First-principles data

tetragonal CsKAgBiI4Br2 [I-4m2] was studied in DFT (PBEsol) (remark: doubtful: the cell and its end members may not have kept one structure), where its energy of mixing from CsKAgBiBr6 and CsKAgBiI6 in the F-43m structure equals 3.060 meV/atom.